{"formula": "AuCdSb", "sg": "F-43m, cubic", "case": "uniaxial strain ∥ [001]: +2.4%, transverse dimensions constant", "xc": "DFT (PBE)", "density of states within about 0.2 eV of the Fermi level [states/eV per atom]": 0.316, "mean Fermi velocity [10⁵ m/s]": 8.715, "energy relative to the unstrained cell [meV/atom]": 3.200, "uniaxial stress, positive in tension [GPa]": 1.895}
{"formula": "Y4Sb2O", "sg": "I4/mmm", "xc": "DFT (PBE)", "density of states within about 0.2 eV of the Fermi level [states/eV per atom]": 0.538}
{"formula": "WV₃Si₂Ge₂", "sg": "Pm, monoclinic", "case": "+3% [010]/[100] shear strain", "xc": "rSCAN", "density of states within about 0.2 eV of the Fermi level [states/eV per atom]": 0.580}
{"formula": "PtNiRu₂", "sg": "C2/m, monoclinic", "xc": "WC", "density of states within about 0.2 eV of the Fermi level [states/eV per atom]": 1.412, "mean Fermi velocity [10⁵ m/s]": 3.083}
{"formula": "VTaC₂", "sg": "P4/mmm, tetragonal", "xc": "WC", "density of states within about 0.2 eV of the Fermi level [states/eV per atom]": 0.491, "mean Fermi velocity [10⁵ m/s]": 5.295}
{"formula": "AgNiAsBr", "sg": "R3m", "case": "at 1.5 GPa", "xc": "DFT (PBEsol)", "density of states within about 0.2 eV of the Fermi level [states/eV per atom]": 0.639, "mean Fermi velocity [10⁵ m/s]": 3.366}
{"formula": "Rb₂PdAgF₆", "sg": "I4/mmm, tetragonal", "case": "-1% uniaxial strain parallel to [001]", "xc": "PW91", "density of states within about 0.2 eV of the Fermi level [states/eV per atom]": 0.379, "energy relative to the unstrained cell [meV/atom]": 0.306, "uniaxial stress, positive in tension [GPa]": -0.659}
{"formula": "Ag₅NiSn₂", "sg": "Pmm2, orthorhombic", "case": "under 12 GPa", "xc": "DFT (LDA)", "density of states within about 0.2 eV of the Fermi level [states/eV per atom]": 0.315}
{"formula": "PdFe", "sg": "Pm-3m", "xc": "DFT (PBE)", "density of states within about 0.2 eV of the Fermi level [states/eV per atom]": 1.433, "mean Fermi velocity [10⁵ m/s]": 2.832, "spin polarisation near the Fermi level [%]": -83.40, "largest spin moment on one atom [μB]": 3.099, "lab value": "PdFe (CuAuI type, P4/mmm): ordered moment = 2.85 μB (for Fe)"}
{"formula": "Ag₃Ga₅", "sg": "Amm2, orthorhombic", "xc": "DFT (PBEsol)", "remark": "doubtful", "density of states within about 0.2 eV of the Fermi level [states/eV per atom]": 0.301}
{"formula": "FeNiB", "sg": "Ima2, orthorhombic", "case": "uniaxial strain ∥ [010]: +2.4%, transverse dimensions constant", "xc": "DFT (LDA)", "density of states within about 0.2 eV of the Fermi level [states/eV per atom]": 0.781, "spin polarisation near the Fermi level [%]": -45.85, "largest spin moment on one atom [μB]": 2.146}
{"formula": "AgPt₃", "sg": "Pm-3m, cubic", "case": "same cell size and shape as CuPt₃", "xc": "WC", "density of states within about 0.2 eV of the Fermi level [states/eV per atom]": 0.819}
{"formula": "Ba2FeVO6", "sg": "Pmm2", "case": "-4.5% biaxial strain in the (100) plane", "xc": "DFT (PBEsol)", "density of states within about 0.2 eV of the Fermi level [states/eV per atom]": 0.267, "spin polarisation near the Fermi level [%]": -32.66, "largest spin moment on one atom [μB]": 2.610, "mean in-plane stress, positive in tension [GPa]": -8.073}
{"formula": "NaCl-type CdSe", "case": "+3.6% uniaxial strain parallel to [111]", "xc": "DFT (PBEsol)", "remark": "doubtful", "density of states within about 0.2 eV of the Fermi level [states/eV per atom]": 0.169}
{"formula": "Zn₅Sn", "sg": "R32, rhombohedral", "xc": "revPBE", "density of states within about 0.2 eV of the Fermi level [states/eV per atom]": 0.280}
{"formula": "CuZnTe₂", "sg": "Pmc2₁, orthorhombic", "xc": "DFT (PBEsol)", "density of states within about 0.2 eV of the Fermi level [states/eV per atom]": 0.529}